crystal, space group, functional, remark, result
La2Pd2Si, Immm, r2SCAN, -, imaginary part of the interband dielectric function at 3 eV 11; imaginary part of the interband dielectric function at 5 eV 10
gold aluminum germanide (Au₈AlGe₂), Immm, r2SCAN, -, Ge quadrupolar coupling constant C_Q (absolute value) 24.6 MHz; highest ν_NQR(Ge) 3.83 MHz
ScAgBaTe₂Se, Cmcm, r2SCAN+rVV10, -, EFG V_zz (Ag) -0.56 ×10²¹ V/m²; EFG asymmetry parameter η at the Ag site 0.86; EFG V_zz (Ba) -1.37 ×10²¹ V/m²; EFG asymmetry parameter η at the Ba site 0.62; Ba quadrupolar coupling constant C_Q (absolute value) 7.81 MHz; highest ν_NQR(Ba) 4.15 MHz
Ca-Zr-Pd compound Ca₂ZrPd₉, P4/mmm, r2SCAN, -, E_f -0.65 eV per atom
Pd-Bi compound Pd₂Bi, I4/mmm, r2SCAN, -, Bi quadrupolar coupling constant C_Q (absolute value) 287 MHz; highest ν_NQR(Bi) 47.9 MHz
Pt-Zn-Al compound Pt₃Zn₂Al, Cmmm, r2SCAN, "metallic, and in good metals electrons carry most of the heat", "K/G 2.49; longitudinal wave velocity 4.60 km/s; sound velocity v_T (shear mode) 2.35 km/s; average speed of sound 2.63 km/s; Θ_D 324 K; κ_ph,min 0.88 W m-1 K-1"
Hf6NbIr5, Cmmm, r2SCAN, -, number of 5d electrons per hafnium atom in filled states 2.9; band center ε_5d − E_F of occupied Hf states -3.23 eV; number of 4d electrons per niobium atom in filled states 4.7; band center ε_4d − E_F of occupied Nb states -1.51 eV; number of 5d electrons per iridium atom in filled states 7.9; band center ε_5d − E_F of occupied Ir states -3.58 eV
Li₂HfB₂O₆, P-3, r2SCAN+rVV10, -, number of 5d electrons per hafnium atom in filled states 1.6; mean energy of the filled hafnium 5d states measured from the valence band edge -3.43 eV; number of 2p electrons per boron atom in filled states 1.1; mean energy of the filled boron 2p states measured from the valence band edge -4.19 eV; number of 2p electrons per oxygen atom in filled states 5.0; mean energy of the filled oxygen 2p states measured from the valence band edge -2.43 eV
Cu2ICl3, Pm, HSE06, -, maximum absolute local magnetic moment on Cu (atomic-sphere integration) 0.65 μB; maximum absolute local magnetic moment on I (atomic-sphere integration) 0.18 μB; maximum absolute local magnetic moment on Cl (atomic-sphere integration) 0.14 μB
lanthanum rhodium gold oxide (La₃RhAuO), P2₁/m, r2SCAN, -, number of 5d electrons per lanthanum atom in filled states 1.8; band center ε_5d − E_F of occupied La states -2.60 eV; number of 4f electrons per lanthanum atom in filled states 0.2; band center ε_4f − E_F of occupied La states -2.79 eV; number of 4d electrons per rhodium atom in filled states 8.4; band center ε_4d − E_F of occupied Rh states -2.54 eV
francium thallium sulfide (FrTlS), Pnma, r2SCAN+rVV10 shifted to the HSE06 gap, -, "n (E ∥ a, λ = 589 nm) 2.55; n (E ∥ b, λ = 589 nm) 2.60; index of refraction along c at a wavelength of 589 nm 2.55"
titanium niobium silicide (TiNb₂Si₂), P4/mbm, r2SCAN, -, electronic density of states at the Fermi level N(E_F) 0.24 per eV per atom